{"formula": "4H-SiC", "sg": "P63mc", "case": "C on Si's site next to Cl on C's site, on the hexagonal site of C and the quasi-cubic site of Si, net spin 0 μB at charge +3 and 1 μB at charge +2, in a metastable form at charge +2", "xc": "DFT (r2SCAN)", "remark": "such values missed their lab check", "emission bandwidth at 0 K for electron capture by a center of charge +3 [eV]": 0.39}
{"formula": "RP-type layered perovskite Sr5Zr4O13", "case": "stress-free, space group Cmc21", "xc": "DFT-PBEsol", "remark": "not checked against measurements", "wavenumber of the lowest-lying optic mode at the Brillouin-zone centre (44-atom cell, no LO–TO splitting) [cm-1]": 58, "ω_max(Γ) (optical modes, 44-atom cell, no LO-TO splitting) [cm-1]": 772}
{"formula": "polar Pca2₁ phase of Hf0.5Zr0.5O2 with 6.25 cat.% Er and compensating vacancies on 1.56% of O sites", "case": "(111) film at -2% biaxial strain, one quasi-random Hf15Zr15Er2O63 cell", "xc": "r²SCAN+rVV10", "average polar anion displacement relative to the fluorite structure [Å]": 0.279}
{"formula": "amorphous Al2O3/amorphous InGaZnO4 heterostructure", "case": "O vacancy with added 2 H (charge +2; 1.7 Å into the amorphous InGaZnO4 from the interface; nearest its centre are H at 1.4 Å, O at 1.6 Å and Zn at 2.1 Å) in a stack", "xc": "PBEsol on HSE06 geometries", "remark": "atoms' shifts narrowly missed their lab check; one small model of the interface", "defect-induced initial-state Ga 2p CLS of a single atom at 4.3 Å from the centre of the defect [eV]": 0.81, "defect-induced initial-state O 1s CLS of a single atom at 4.6 Å from the centre of the defect [eV]": 0.46, "defect-induced initial-state O 1s CLS of a single atom at 4.7 Å from the centre of the defect [eV]": 0.49, "defect-induced initial-state Zn 2p CLS of a single atom at 4.9 Å from the centre of the defect [eV]": 0.76, "defect-induced initial-state Al 2p CLS of a single atom at 5.1 Å from the centre of the defect [eV]": 0.54, "defect-induced initial-state In 3d CLS of a single atom at 5.5 Å from the centre of the defect [eV]": 0.72}
{"formula": "aqueous-phase conversion of [Ce(H2O)8]³⁺ to [Ce(C5HF6O2)(H2O)6]²⁺ by uptake of C5HF6O2⁻ and loss of 2 H2O", "case": "ligand, in any protonation state: hexafluoroacetylacetonate", "xc": "PBE0-D3(BJ)/SMD//B3LYP-D4 with no outer waters", "remark": "the same calculation in ωB97M-V/SMD missed its lab check; the method's mean absolute error on like measurements is 10.0 log units", "log10 of the stability constant at 25 °C": 6.2}
{"formula": "α-quartz silica", "case": "complex of Si-site Al and a F interstitial defect, net spin 1 μB at charge -1 and 0 μB at charge -2", "xc": "HISS + one-dimensional multiphonon theory with HSE06 coupling", "remark": "it has rearranged away from the named sites; the pair isn't bound at some charges; from an extrapolated curve; other routes probably dominate; such values missed their lab check badly, and real capture can be far faster", "direct MPE hole capture cross section at room temperature (initial charge -2) [cm²]": 4.5e-20}
{"formula": "orthorhombic HfO2 (hafnium oxide)", "sg": "Pca21", "case": "complex of Hf-site Mg and Hf-site Sc, in its lowest form at each charge", "xc": "hybrid DFT (HSE06)", "remark": "the pair may not be bound; not checked against measurements", "P_min (q = -3, EF at VBM), lowest principal value of the elastic dipole tensor Pij (P > 0 for expansion) [eV]": 0.3, "P2 (principal elastic dipole components ordered P1 ≤ P2 ≤ P3, positive = expansive), q = -3, EF = E_VBM [eV]": 8.4, "maximum eigenvalue of the elastic dipole tensor Pij for q = -3 and EF = E_VBM (positive = expansive) [eV]": 10.4}
{"formula": "gas-phase reaction NbF5 + CH3CH2OH → Nb(CH3CH2O)F4 + HF", "xc": "r²SCAN-D4//ωB97X-D3(BJ)", "remark": "the same calculation in ωB97M-V missed its lab check on activation energies; the saddle lies below the separated products", "activation enthalpy at 298 K relative to the separated reactants on the singlet surface [kJ mol⁻¹]": -16.2}
{"formula": "tetragonal perovskite barium titanate", "case": "Ti-site Mn", "xc": "hybrid DFT (HSE06)", "remark": "the perfect host is probably unstable at 0 K; a charge may not be stable; a further charge may be stable; this method missed its lab check", "lower limit of the stable charge states [e]": -3}
{"formula": "zinc blende gallium phosphide", "case": "Ga-site Pt, net spin 0 μB at charge -1 and 1 μB at charge -2", "xc": "HISS", "remark": "the spin is unsure; a lower electronic state was found; such values missed their lab check", "Eem for electron capture at q = -1 (vertical, if radiative) [eV]": 0.62, "vertical optical transition energy for electron ionization at q = -2 [eV]": 1.21, "photon energy of vertical emission on hole capture at charge -2, if radiative [eV]": 1.33, "vertical absorption energy for exciting a valence band electron to the defect at charge -1 [eV]": 1.92}
{"formula": "wurtzite gallium nitride", "sg": "P63mc", "case": "complex of Ga-site Be and Ga-site Be, charge -1, Cs symmetry, local vibrational mode: the 7th highest of 9, in a phonon gap", "xc": "DFT (r2SCAN)", "squared amplitude of the normalised mass-weighted eigenvector on one N atom at a distance of 1.70 Å from the defect Be": 0.29, "proportion of the vibrational mode's kinetic energy carried by the defect Be with the smaller separation from its closest N": 0.24, "squared amplitude of the normalised mass-weighted eigenvector on one N atom at a distance of 1.71 Å from the defect Be": 0.21, "squared amplitude of the normalised mass-weighted eigenvector on one N atom at a distance of 1.72 Å from the defect Be": 0.04, "inclination to the crystallographic c axis of the motion of whichever defect Be is nearer to its closest N [deg]": 77}
{"formula": "uncovered (111) face of iridium", "case": "band of the bend of IrH bonded to 9 Ir (the higher in wavenumber of 2 such; one mode per cell) at the reacting site after the step Pt(MeCp)Me3 → C9H15Pt* + H* (Pt(MeCp)Me3 dissociates at a C-H bond of the ring's methyl), 1.0 nm² cell", "xc": "r²SCAN+rVV10", "remark": "such values missed their lab check in r2SCAN+rVV10; the product may have lower forms", "vibrational frequency in the harmonic approximation [cm-1]": 486, "ω_harm (D in place of H) [cm-1]": 345}
{"formula": "amorphous 2:1:3 indium-gallium-zinc oxide", "case": "Zn atom (bonded to 4 O; 2.87 Å from the defect) at an O vacancy holding two H (charge 0; as two H on metals; the missing O was bonded to 3 In and 1 Zn; nearest metals In at 2.0 Å, In at 2.1 Å, Zn at 2.5 Å, In at 2.6 Å and Zn at 3.2 Å)", "xc": "HSE06 on r²SCAN geometries", "remark": "such values missed their lab check; a learned potential made the glass; the sign means little, as η is near 1", "QCC C_Q for Zn-67 [MHz]": 25.9}
{"formula": "aqueous-phase H3PO4 attack that cleaves the Zr–O bond of the Zr-silicate model cluster Zr(OSiH3)2(OH)-OSiH3", "case": "3 further explicit waters, etchant at 1 mol/L, a path on which the metal first binds the new group", "xc": "PBE0-D3(BJ)/SMD//B3LYP-D4", "remark": "this method missed its lab check; in ωB97M-V/SMD it lies below a neighboring minimum, so is no barrier from that side; includes the metal's uptake of water; the metal may hold too few waters; forms with a further bridge, which can be much lower, were left out", "Gibbs free energy of the second transition state (H transfer) relative to the separated reactants at 25 °C [kJ mol⁻¹]": -42.1}
{"formula": "amorphous Ga-Zn oxide (Ga:Zn = 1:1)", "case": "O atom (neighbours Zn at 1.94 Å (which has 4 O), Zn at 2.03 Å (4 O), Zn at 2.03 Å (4 O), Zn at 2.06 Å (3 O); 2.98 Å from the defect) at interstitial H (charge -1; as H on metal; nearest metals Zn at 1.7 Å, Zn at 1.8 Å, Zn at 2.3 Å, Zn at 2.4 Å and Zn at 2.7 Å)", "xc": "HSE06 ΔSCF on r²SCAN geometries", "remark": "not checked against measurements; a learned potential made the glass; usually not the lowest form at this charge; includes a lasting rearrangement of the glass; without the cell's charged background, about 0.2 eV higher per unit of positive charge", "ΔEB(O 1s) with respect to the pristine-film O average [eV]": -0.54}
{"formula": "cubic Ta (tantalum)", "sg": "Im-3m", "case": "yttrium replacing tantalum at the 71-degree mixed (1/2)⟨111⟩ dislocation, Burgers vector 1/2⟨111⟩, line along ⟨111⟩, glide plane (110), one defect per 8.5 Å of line", "xc": "RPBE on PBEsol geometries", "remark": "the same calculation in r2SCAN missed its lab check", "dislocation binding energy Eb (Eb > 0 means attraction) [eV]": 1.07}
{"formula": "orthorhombic Mo2C (dimolybdenum carbide)", "sg": "Pbcn", "case": "Be interstitial defect", "xc": "DFT (r2SCAN)", "net Bader charge of beryllium [e]": 1.09, "magnetic moment on the Be atom [μB]": 0, "V_rel [Å³]": 7.0, "minimum Be-C distance [Å]": 1.98, "minimum Be-Mo distance [Å]": 2.19}
{"formula": "the gas-phase dissociation TeCl(NiPr2)⁺ → TeCl⁺ + NiPr2", "xc": "ωB97M-V//ωB97X-D3(BJ)", "remark": "not checked against measurements; the ion is at best metastable", "D(0 K) [eV]": 3.24}
{"formula": "cubic AlSb (aluminum antimonide)", "sg": "F-43m", "case": "Al-site W, charge +1, 2 unpaired electrons", "xc": "DFT (r2SCAN)", "on-site spring constant k_min of tungsten in the most compliant direction [eV/Å²]": 13.4, "on-site IFC of W (intermediate axis) [eV/Å²]": 13.5, "W self-force constant along the stiffest principal axis [eV/Å²]": 13.5}
{"formula": "Ni2Al3", "sg": "P-3m1", "case": "F trapped at a vacancy of Ni, F next to 2 Al, including the vacancy's formation, F taken from F2 gas, removed Ni referred to the pure element", "xc": "PBEsol on rescaled r²SCAN geometries", "remark": "not checked against measurements", "heat of solution without zero-point correction [eV]": -1.28, "dissolution energy with r2SCAN zero-point correction [eV]": -1.26}
{"formula": "tetragonal Al3Hf", "sg": "I4/mmm", "case": "unsupported (112) film with a thickness of 3.05 nm, made, D022 structure, 13 atomic layers, 300 K, current along [1-10]", "xc": "DFT (r2SCAN)", "remark": "not checked against measurements", "ballistic conductance per unit width G/W [G₀/nm]": 12.0, "specific ballistic conductance Gb/A [×10¹⁵ S/m²]": 0.304, "ballistic conductance per unit area normalised by its bulk value": 0.652, "conductivity ratio σ/σ_bulk assuming equal, constant relaxation times": 0.409}
{"formula": "wurtzite aluminum nitride", "sg": "P63mc", "case": "complex of Al-site Ge and Al-site Ge, charge -1, spin 1/2, about Cs symmetry, nucleus: N with 3 Al at 1.86 to 1.89 Å and 1 Ge at 2.03 Å, 4.34 Å from the atom with the most spin, mean of 2 alike", "xc": "PBEsol on HSE06 geometries", "remark": "this charge is never the stable one", "¹⁴N Fermi contact hyperfine constant [MHz]": 13.9, "dipolar hyperfine coupling T of ¹⁴N (A∥ = A_iso + 2T) [MHz]": 1.58, "¹⁴N nuclear quadrupole coupling constant [MHz]": 1.17, "integrated spin magnetization in the atom's Voronoi volume [electrons]": 0.035}
{"formula": "one F atom on suspended monolayer hexagonal BN with a tetravacancy of one N and its three bonded neighbours", "case": "at the transition state for passing through", "xc": "r²SCAN+rVV10", "remark": "bonds of the sheet break open", "absolute height relative to the sheet midplane [Å]": 0.01, "Bader effective charge of F [e]": -0.84, "local magnetic moment of F (PAW sphere) [μB]": 0.00, "closest F···B contact distance between guest and sheet [Å]": 1.32, "maximum atomic displacement in the sheet [Å]": 1.20, "E_def(sheet) [eV]": 3.44}
{"formula": "amorphous 3:1:1 indium-gallium-zinc oxide", "case": "In atom (with a share of the trapped electrons; neighbours O at 2.14, 2.16, 2.24 and 2.30 Å; nearest metal In at 2.91 Å; 1.85 Å from the defect) at an O vacancy with one H 3.4 Å away (charge -1; as H on metal; the missing O was bonded to 2 In, 1 Ga and 1 Zn; the metals nearest to the vacant site are In at 1.9 Å, In at 1.9 Å, In at 2.5 Å, Zn at 2.5 Å and Ga at 3.3 Å)", "xc": "HSE06 ΔSCF on r²SCAN geometries", "remark": "not checked against measurements; a learned potential made the glass; metals trap two of the electrons, and in HSE06 such forms are almost never as stable as charge +1; without the cell's charged background, about 0.2 eV higher per unit of positive charge", "ΔEB(In 3d) with respect to the pristine-film In average [eV]": -0.29}